Calculated properties

1. decomposition of adsorbed HCOOH to adsorbed HCO and adsorbed OH on the Rh(111) surface: harmonic transition-state theory on r2SCAN+rVV10//rev-vdW-DF2 (remark: the same calculation in rev-vdW-DF2 missed its lab check on barriers; the slab's lower magnetic state isn't used) log10 kf(200 °C) in s⁻¹ 7.7, log10 kf(300 °C) in s⁻¹ 8.4, log10 kf(400 °C) in s⁻¹ 9.0, log10 of the reverse reaction rate per site in s⁻¹ at unit coverages and 300 °C 6.6, log10 of the reaction probability per gas-surface collision at 300 °C -0.3
2. *CH₃C(N)NH → *CH₃C(N)N + *H on the Al/Co-terminated CoAl(110) facet: harmonic transition-state theory on rev-vdW-DF2 (remark: this method missed its lab check on barriers) log10 kf(200 °C) in s⁻¹ 5.0, log10 kf(300 °C) in s⁻¹ 6.5, log10 kf(400 °C) in s⁻¹ 7.5, log10 of the reverse reaction rate per site in s⁻¹ at unit coverages and 300 °C 2.5
3. CCCC* + C2* formation from open-chain C6* on NiSi₂(111) with Si termination, chain-C6: a chain of bare carbon atoms: harmonic transition-state theory on rev-vdW-DF2 (remark: this method missed its lab check on barriers; the surface itself rearranges) log10 kf(200 °C) in s⁻¹ -4.8, log10 kf(300 °C) in s⁻¹ -1.4, log10 kf(400 °C) in s⁻¹ 0.9, log10 of the reverse reaction rate per site in s⁻¹ at unit coverages and 300 °C 7.4
4. TaNF₃* dissociation into TaF₃* and N* on the N-terminated ε-TaN(101̄1) surface: harmonic transition-state theory on rev-vdW-DF2 (remark: this method missed its lab check on barriers) log10 kf(200 °C) in s⁻¹ -29.0, log10 kf(300 °C) in s⁻¹ -21.7, log10 kf(400 °C) in s⁻¹ -16.5, log10 of the reverse reaction rate per site in s⁻¹ at unit coverages and 300 °C -13.8
5. CHC(ads) → CH(ads) + C(ads) on Mo(321): harmonic transition-state theory on optB88-vdW//rev-vdW-DF2 (remark: the same calculation in rev-vdW-DF2 missed its lab check on barriers) log10 kf(200 °C) in s⁻¹ -0.7, log10 kf(300 °C) in s⁻¹ 1.8, log10 kf(400 °C) in s⁻¹ 3.5, log10 of the reverse reaction rate per site in s⁻¹ at unit coverages and 300 °C 3.4
6. the reaction NH2NH* → NHNH* + H* on Ru(10-11): harmonic transition-state theory on optB88-vdW//rev-vdW-DF2 (remark: the same calculation in rev-vdW-DF2 missed its lab check on barriers) log10 kf(200 °C) in s⁻¹ 6.1, log10 kf(300 °C) in s⁻¹ 7.3, log10 kf(400 °C) in s⁻¹ 8.2, log10 of the reverse reaction rate per site in s⁻¹ at unit coverages and 300 °C 0.4
7. hydrogen loss from adsorbed NH₂ (NH₂* → NH* + H*) on the Mo/Si-terminated (110) slab of tetragonal MoSi₂: harmonic transition-state theory on optB88-vdW//rev-vdW-DF2 (remark: the same calculation in rev-vdW-DF2 missed its lab check on barriers; a much lower path may exist) log10 kf(200 °C) in s⁻¹ 2.2, log10 kf(300 °C) in s⁻¹ 4.2, log10 kf(400 °C) in s⁻¹ 5.5, log10 of the reverse reaction rate per site in s⁻¹ at unit coverages and 300 °C -0.3
8. the reaction Mo(NH)(OH)Cl* → Mo(NH)Cl* + OH* on Mo/N-terminated β-Mo2N(001): harmonic transition-state theory on r2SCAN+rVV10//rev-vdW-DF2 (remark: the same calculation in rev-vdW-DF2 missed its lab check on barriers) log10 kf(200 °C) in s⁻¹ 5.6, log10 kf(300 °C) in s⁻¹ 6.9, log10 kf(400 °C) in s⁻¹ 7.8, log10 of the reverse reaction rate per site in s⁻¹ at unit coverages and 300 °C 9.6
9. CH₃N(C)CH₂(a) → CH₃N(C)CH(a) + H(a) on the Co(0001) facet: harmonic transition-state theory on optB88-vdW//rev-vdW-DF2 (remark: the same calculation in rev-vdW-DF2 missed its lab check on barriers) log10 kf(200 °C) in s⁻¹ 8.4, log10 kf(300 °C) in s⁻¹ 9.3, log10 kf(400 °C) in s⁻¹ 9.9, log10 of the reverse reaction rate per site in s⁻¹ at unit coverages and 300 °C 8.7
10. H loss from C₂H₄* to give CH₂CH* and H* on the Si-terminated (210) facet of TiSi (axis convention b < c < a): harmonic transition-state theory on rev-vdW-DF2 (remark: this method missed its lab check on barriers) log10 kf(200 °C) in s⁻¹ 5.2, log10 kf(300 °C) in s⁻¹ 6.6, log10 kf(400 °C) in s⁻¹ 7.5, log10 of the reverse reaction rate per site in s⁻¹ at unit coverages and 300 °C 4.5, log10 of the reaction probability per gas-surface collision at 300 °C -3.5
11. reaction iPr-dad* → CH3CH(CH3)NCHCHNC(CH3)CH3* + H* on Ni/Si-terminated NiSi(111), iPr-dad: 1,4-diisopropyl-1,4-diazabutadiene: harmonic transition-state theory on RPBE//rev-vdW-DF2 (remark: the surface itself rearranges) log10 kf(200 °C) in s⁻¹ 1.0, log10 kf(300 °C) in s⁻¹ 3.1, log10 kf(400 °C) in s⁻¹ 4.7, log10 of the reverse reaction rate per site in s⁻¹ at unit coverages and 300 °C 3.2
12. CH₃CHCH(a) → CH₃CCH(a) + H(a) on the Ir(111) facet: harmonic transition-state theory on r2SCAN+rVV10//rev-vdW-DF2 (remark: the same calculation in rev-vdW-DF2 missed its lab check on barriers) log10 kf(200 °C) in s⁻¹ 11.9, log10 kf(300 °C) in s⁻¹ 12.1, log10 kf(400 °C) in s⁻¹ 12.2, log10 of the reverse reaction rate per site in s⁻¹ at unit coverages and 300 °C 5.7
13. splitting of surface-bound C₂H₂ into 2 surface-bound CH fragments on silicon-terminated Mo₅Si₃(110): harmonic transition-state theory on r2SCAN+rVV10//rev-vdW-DF2 (remark: the same calculation in rev-vdW-DF2 missed its lab check on barriers) log10 kf(200 °C) in s⁻¹ -4.1, log10 kf(300 °C) in s⁻¹ -1.0, log10 kf(400 °C) in s⁻¹ 1.1, log10 of the reverse reaction rate per site in s⁻¹ at unit coverages and 300 °C -1.3, log10 of the reaction probability per gas-surface collision at 300 °C 0.0
14. the reaction HCHO* → CH2* + O* on Si-terminated tetragonal WSi2(112): harmonic transition-state theory on r2SCAN+rVV10//rev-vdW-DF2 (remark: the same calculation in rev-vdW-DF2 missed its lab check on barriers; the surface itself rearranges) log10 kf(200 °C) in s⁻¹ 4.2, log10 kf(300 °C) in s⁻¹ 5.8, log10 kf(400 °C) in s⁻¹ 6.9, log10 of the reverse reaction rate per site in s⁻¹ at unit coverages and 300 °C -3.9, log10 of the reaction probability per gas-surface collision at 300 °C 0.0
15. reaction Pt(CH3)(cod)* → Pt(CH3)* + cod* on Si-terminated PtSi(011) (axes b < a < c), cod: 1,5-cyclooctadiene: harmonic transition-state theory on rev-vdW-DF2 (remark: this method missed its lab check on barriers; a much lower path may exist; DFT didn't follow the whole path) log10 kf(200 °C) in s⁻¹ 0.3, log10 kf(300 °C) in s⁻¹ 2.9, log10 kf(400 °C) in s⁻¹ 4.6, log10 of the reverse reaction rate per site in s⁻¹ at unit coverages and 300 °C -2.0
16. SiHOCH₃* → CH₃O* + SiH* on Si-terminated NbSi₂(101̄2): harmonic transition-state theory on rev-vdW-DF2 (remark: this method missed its lab check on barriers; the surface itself rearranges) log10 kf(200 °C) in s⁻¹ 10.0, log10 kf(300 °C) in s⁻¹ 10.4, log10 kf(400 °C) in s⁻¹ 10.7
17. decomposition of surface-bound CH₂C(CH₂)C(CH)CH to CH₂C(CH₂)CCH* and CH* on Ru/Si-terminated CsCl-type RuSi (110): harmonic transition-state theory on optB88-vdW//rev-vdW-DF2 (remark: the same calculation in rev-vdW-DF2 missed its lab check on barriers; the surface itself rearranges) log10 kf(200 °C) in s⁻¹ 1.8, log10 kf(300 °C) in s⁻¹ 3.9, log10 kf(400 °C) in s⁻¹ 5.3, log10 of the reverse reaction rate per site in s⁻¹ at unit coverages and 300 °C 8.1
18. surface reaction AlH(CH₃)₂I* + ScI₂* ⟶ Al(CH₃)₂I* + ScHI₂* on the Al/Sc-terminated Al₃Sc(111) slab: harmonic transition-state theory on r2SCAN+rVV10//rev-vdW-DF2 (remark: the same calculation in rev-vdW-DF2 missed its lab check on barriers; the barrier may be too low, as DFT didn't follow the whole path; a lower minimum lies just before the saddle) log10 of the site-normalized forward rate constant in s⁻¹ at unit coverages, 200 °C 13.0, log10 of the site-normalized forward rate constant in s⁻¹ at unit coverages, 300 °C 13.1, log10 of the site-normalized forward rate constant in s⁻¹ at unit coverages, 400 °C 13.1
19. SiBr(ads) + H(ads) → HBr(ads) + Si(ads) on Si-terminated TaSi₂(101̄2): harmonic transition-state theory on r2SCAN+rVV10//rev-vdW-DF2 (remark: the same calculation in rev-vdW-DF2 missed its lab check on barriers; the surface itself rearranges; an earlier saddle may be higher) log10 of the site-normalized forward rate constant in s⁻¹ at unit coverages, 200 °C -6.1, log10 of the site-normalized forward rate constant in s⁻¹ at unit coverages, 300 °C -2.7, log10 of the site-normalized forward rate constant in s⁻¹ at unit coverages, 400 °C -0.3, log10 of the reverse reaction rate per site in s⁻¹ at unit coverages and 300 °C 10.2
20. decomposition of CH₂CH* to C₂H₂* and H* on the Sc/Si-terminated (010) surface of ScSi indexed with c < a < b: harmonic transition-state theory on optB88-vdW//rev-vdW-DF2 (remark: the same calculation in rev-vdW-DF2 missed its lab check on barriers) log10 kf(200 °C) in s⁻¹ 0.7, log10 kf(300 °C) in s⁻¹ 2.7, log10 kf(400 °C) in s⁻¹ 4.1
21. decomposition of adsorbed Si₂H₆ to adsorbed SiH₃SiH₂ and adsorbed H on silicon-terminated CoSi₂(111) with 16.1 preadsorbed silicon atoms per square nanometer, cell cross-section 1.12 nm^2: harmonic transition-state theory on rev-vdW-DF2 (remark: this method missed its lab check on clean surfaces' barriers) log10 kf(200 °C) in s⁻¹ 7.0, log10 kf(300 °C) in s⁻¹ 7.9, log10 kf(400 °C) in s⁻¹ 8.5, log10 of the reverse reaction rate per site in s⁻¹ at unit coverages and 300 °C 0.6, log10 of the reaction probability per gas-surface collision at 300 °C -4.4
22. reaction Ti(N(CH3)2)2Cl2* → Ti(N(CH3)2)Cl2* + N(CH3)2* on Al-terminated γ-TiAl(110): harmonic transition-state theory on r2SCAN+rVV10//rev-vdW-DF2 (remark: the same calculation in rev-vdW-DF2 missed its lab check on barriers; the slab's lower magnetic state isn't used) log10 kf(200 °C) in s⁻¹ 6.1, log10 kf(300 °C) in s⁻¹ 7.4, log10 kf(400 °C) in s⁻¹ 8.4, log10 of the reverse reaction rate per site in s⁻¹ at unit coverages and 300 °C 6.3, log10 of the reaction probability per gas-surface collision at 300 °C 0.0
23. reaction AlH(CH₃)₂Cl* + TaCl₄* → Ta(CH₃)Cl₄* + AlH(CH₃)Cl* on the Al-terminated Al₃Ta(110) surface: harmonic transition-state theory on rev-vdW-DF2 (remark: this method missed its lab check on barriers; the program warned about an electronic state; the saddle is only one stage's, and another may be higher; the barrier may be too low, as DFT didn't follow the whole path; DFT didn't follow the whole path) log10 of the site-normalized forward rate constant in s⁻¹ at unit coverages, 200 °C -10.6, log10 of the site-normalized forward rate constant in s⁻¹ at unit coverages, 300 °C -6.9, log10 of the site-normalized forward rate constant in s⁻¹ at unit coverages, 400 °C -4.2
24. the reaction CHCHCHC* → CHCHC* + CH* on Si-terminated ZrSi2(021) (axes c < a < b): harmonic transition-state theory on RPBE//rev-vdW-DF2 log10 kf(200 °C) in s⁻¹ 0.4, log10 kf(300 °C) in s⁻¹ 2.6, log10 kf(400 °C) in s⁻¹ 4.2, log10 of the reverse reaction rate per site in s⁻¹ at unit coverages and 300 °C -4.2
25. reaction cyclo[CH(Si)CHCHCHCH]* → (Cp)* + Si* on Si-terminated IrSi(011) (axes b < a < c): harmonic transition-state theory on RPBE//rev-vdW-DF2 log10 kf(200 °C) in s⁻¹ 7.0, log10 kf(300 °C) in s⁻¹ 8.1, log10 kf(400 °C) in s⁻¹ 9.0, log10 of the reverse reaction rate per site in s⁻¹ at unit coverages and 300 °C 7.8
26. reaction SiH3SiHSiH3* → SiH3SiH* + SiH3* on Si/Ti-terminated C54-TiSi2(131) (axes a < b < c): harmonic transition-state theory on optB88-vdW//rev-vdW-DF2 (remark: the same calculation in rev-vdW-DF2 missed its lab check on barriers; the saddle has no imaginary mode on a rigid slab; the barrier may be too low, as DFT didn't follow the whole path) log10 kf(200 °C) in s⁻¹ 12.1, log10 kf(300 °C) in s⁻¹ 12.2, log10 kf(400 °C) in s⁻¹ 12.3
27. decomposition of adsorbed CHCHCC to adsorbed CHCC and adsorbed CH on the Cu(111) surface: harmonic transition-state theory on r2SCAN+rVV10//rev-vdW-DF2 (remark: the same calculation in rev-vdW-DF2 missed its lab check on barriers) log10 kf(200 °C) in s⁻¹ -7.1, log10 kf(300 °C) in s⁻¹ -3.6, log10 kf(400 °C) in s⁻¹ -1.2, log10 of the reverse reaction rate per site in s⁻¹ at unit coverages and 300 °C 9.3
28. surface reaction CHCHCH_ads → C₂H₂_ads + CH_ads at the Al/Ir-terminated (110) surface of IrAl: harmonic transition-state theory on r2SCAN+rVV10//rev-vdW-DF2 (remark: the same calculation in rev-vdW-DF2 missed its lab check on barriers; a much lower path may exist) log10 kf(200 °C) in s⁻¹ -0.5, log10 kf(300 °C) in s⁻¹ 1.8, log10 kf(400 °C) in s⁻¹ 3.4, log10 of the reverse reaction rate per site in s⁻¹ at unit coverages and 300 °C 1.2
29. reaction TiI₄* + AlI₃* → AlI₄* + TiI₃* on the Al-terminated Al₃Ti(110) surface: harmonic transition-state theory on RPBE//rev-vdW-DF2 (remark: the program warned about an electronic state; close to its periodic image, so may depend on the cell's size; only an estimate, as no saddle converged; further bonds break past the saddle) log10 of the site-normalized forward rate constant in s⁻¹ at unit coverages, 200 °C -4.5, log10 of the site-normalized forward rate constant in s⁻¹ at unit coverages, 300 °C -1.4, log10 of the site-normalized forward rate constant in s⁻¹ at unit coverages, 400 °C 0.8
30. Al(C₂H₅)Cl* fragmentation step giving AlCl* + C₂H₅* on a θ-CuAl₂(001) slab terminated by Al: harmonic transition-state theory on optB88-vdW//rev-vdW-DF2 (remark: the same calculation in rev-vdW-DF2 missed its lab check on barriers) log10 kf(200 °C) in s⁻¹ 7.0, log10 kf(300 °C) in s⁻¹ 8.0, log10 kf(400 °C) in s⁻¹ 8.7, log10 of the reverse reaction rate per site in s⁻¹ at unit coverages and 300 °C 10.7
31. *AlH(CH₃)₂Cl → *AlH(CH₃)₂ + *Cl on the Al/Ni-terminated NiAl(110) facet: harmonic transition-state theory on RPBE//rev-vdW-DF2 log10 kf(200 °C) in s⁻¹ 7.3, log10 kf(300 °C) in s⁻¹ 8.3, log10 kf(400 °C) in s⁻¹ 9.0, log10 of the reverse reaction rate per site in s⁻¹ at unit coverages and 300 °C 7.0
32. surface reaction SiH₄* → SiH₃* + H* on the Si-terminated MnP-type RhSi(011) surface (axes b < a < c): harmonic transition-state theory on rev-vdW-DF2 (remark: this method missed its lab check on barriers) log10 kf(200 °C) in s⁻¹ 12.1, log10 kf(300 °C) in s⁻¹ 12.3, log10 kf(400 °C) in s⁻¹ 12.4, log10 of the reverse reaction rate per site in s⁻¹ at unit coverages and 300 °C 4.2, log10 of the reaction probability per gas-surface collision at 300 °C -0.1